First-principles data

a-InGaZnO<sub>4</sub>, Ga atom (bonded to 5 O; 3.17 Å from the defect) at interstitial H (charge -1; as a hydroxyl; nearest metals In at 2.4 Å, Zn at 2.5 Å, Ga at 2.6 Å, Zn at 2.9 Å and In at 3.0 Å) / r²SCAN (remark: not checked against measurements; a learned potential made the glass; the structure isn't a minimum in HSE06; it may ionize in a larger cell; metals trap two of the electrons, and in HSE06 such forms are almost never as stable as charge +1; without the cell's charged background, about 0.2 eV higher per unit of positive charge; with the core hole its sign may differ) / Ga 1s binding energy shift without final-state effects, relative to the Ga average in the defect-free film: -0.23 eV / initial-state gallium 1s core-electron binding energy minus that of the same atom without the defect: 0.08 eV
N_O defect in a-In-Ga-O (In/Ga = 1/5), at an O site originally bonded to Ga at 1.84 Å, Ga at 1.90 Å, Ga at 1.98 Å, Fermi level at the conduction band minimum, against ½N2 and ½O2 / HSE06 (remark: a learned potential made the glass; not checked against measurements, and a related check on crystals missed; one site in one model; includes a lasting rearrangement of the glass) / E^f (q = -1): 3.41 eV
Si<sub>0.5</sub>Ge<sub>0.5</sub>(100) (2×1) reconstruction with one H on each atom of the dimers, etch step (*Si)2(*SiH)GeH + HCl(g) → (*Si)(*SiH)GeHCl + *SiH (HCl breaking the Ge-Si back bond), at a site where one Ge atom starts bonded to H at 1.54, Si at 2.40, Si at 2.41, Si at 2.44 Å, 1.22 nm² cell / rev-vdW-DF2//r²SCAN+rVV10 (remark: not checked against measurements; one random arrangement of the alloy) / reactant adsorption energy before reaction (negative means binding): -0.18 eV / ΔE (separated reactants → product, best site): 0.04 eV
NiAl in Pm-3m, Pd diffusion by exchange with a vacancy, on Al's site, paired with a vacancy of Al / PBEsol on r²SCAN geometries (remark: not checked against measurements) / binding energy of the solute–vacancy pair (positive values mean binding): 0.27 eV
Zr-substitutional W in freestanding ML 1T-ZrS<sub>2</sub> / rev-vdW-DF2 (remark: not checked against measurements) / formation energy when neutral (from bcc W and hcp Zr): 4.19 eV
reaction SiI<sub>2</sub>CH<sub>2</sub>CHCH<sub>2</sub>* → CH<sub>2</sub>CHCH<sub>2</sub>* + SiI<sub>2</sub>* on Si-terminated MnP-type RhSi(011) (axes b < a < c) / harmonic transition-state theory on optB88-vdW//rev-vdW-DF2 (remark: the same calculation in rev-vdW-DF2 missed its lab check on barriers; the barrier may be far too high, as the path may not begin at the reactant's lowest pose) / log₁₀ of the forward rate constant k<sub>f</sub> (s⁻¹) at 200 °C: 7.9 / log₁₀ of the forward rate constant k<sub>f</sub> (s⁻¹) at 300 °C: 9.0 / log₁₀ of the forward rate constant k<sub>f</sub> (s⁻¹) at 400 °C: 9.8 / log10 k<sub>b</sub> (s⁻¹ per site, unit coverages) at 300 °C: 6.7
fcc aluminum (111) junction containing 8 nitrogen atoms per square nanometre at the interface, listed from the bottom up, close-packed rows parallel, the two leads aligned / r²SCAN (remark: an idealized interface) / shortest nitrogen-aluminum distance: 1.84 angstrom
SiOCH model surface of methylated a-SiO<sub>2</sub> (2.8 Si-CH<sub>3</sub>/nm², 1.4 OH/nm²), reaction Hthd → thd* + H* (by O-H scission, opening one of the surface's Si-O bonds; Hthd = 2,2,6,6-tetramethyl-3,5-heptanedione (enol)), 1.45 nm² cell / ωB97M-V//r²SCAN+rVV10 (remark: not checked against measurements; one patch of a glass that a learned potential made; the slab may have a lower form) / ΔE<sub>r</sub> for forming the adsorbed products from the non-interacting reactants: -0.31 eV
InAs, substitutional Ge on the As site (GeAs) / HSE06 (remark: spin-orbit coupling matters here, and is left out; may be too deep; this method missed its lab check) / (0/1-) thermodynamic transition level above the valence band edge: 0.18 eV / (0/1-) thermodynamic transition level below the conduction band edge: 0.25 eV [experiment: InAs (F-43m): defect level above the valence band 0.014 eV (for Ge, acceptor); InAs (zincblende, F-43m): defect level above the valence band 0.014 eV (for Ge, shallow acceptor)]
H<sub>2</sub>O<sub>2</sub> on clean Ti(0001), coverage 0.84 per nm², reacted: split into 2 × OH (on Ti), 1 O-O bond opened / rev-vdW-DF2 (remark: the program warned about an electronic state) / d<sub>min</sub>(O_ads-Ti_surf): 2.09 angstrom
one Ir atom on free-standing monolayer h-BN with a single B vacancy, at 6% biaxial tension / RPBE on r²SCAN+rVV10 geometries (remark: the same calculation in r2SCAN+rVV10 missed its lab check) / E<sub>ads</sub> at the most favorable site, referenced to the isolated atom, positive for binding: 8.72 eV / penetration transition-state energy vs. free atom: -7.85 eV / energy relative to an adatom on the pristine sheet at its deepest site: -7.76 eV / transition-state energy of through-layer migration, adatom on the pristine layer as reference: -6.89 eV
VRh3 in Pm-3m, r2SCAN structure / r²SCAN + Boltzmann transport with a constant mean free path (remark: not checked against measurements) / [ρ(B) − ρ(0)]/ρ(0) (orbital, B ⊥ J, mean of three axes, Bλ = 100 T nm): 0.45 % / [ρ(B) − ρ(0)]/ρ(0) (orbital, B ⊥ J, mean of three axes, Bλ = 1000 T nm): 23 % / ordinary (orbital) longitudinal magnetoresistance averaged over three axes at a field–mean-free-path product of 100 T nm: 0.070 % / ordinary (orbital) longitudinal magnetoresistance averaged over three axes at a field–mean-free-path product of 1000 T nm: 1.6 %
polar orthorhombic (Pca21) ZrO<sub>2</sub> with La on 3.12% of the cation sites and F on 1.56% of the anion sites, stress-free, one quasi-random Zr31LaO63F cell / r²SCAN+rVV10 (remark: not checked against measurements) / direction-averaged optical permittivity: 5.01
CH<sub>3</sub>C(C)O* on Ru(0001) / rev-vdW-DF2 (remark: this method missed its lab check) / ΔE<sub>form</sub> with CH<sub>4</sub>, H<sub>2</sub>O and H<sub>2</sub> gases as the energy reference: 2.58 eV
the gas-phase reaction MoEt6 + NH3 → MoEt5(NH2) + C2H6 / r²SCAN-D4//PBE0-D3(BJ) (remark: not checked against measurements; the barrier from the reactants' complex may be much higher) / enthalpy of activation at 298 K (one step, relative to separated reactants): 87.0 kJ/mol
reaction CH3O* → CH3* + O* on Si-terminated ZrSi2(021) (axes c < a < b) / r²SCAN+rVV10//rev-vdW-DF2 (remark: the same calculation in rev-vdW-DF2 missed its lab check) / transition-state energy relative to the adsorbed reactant: 1.79 eV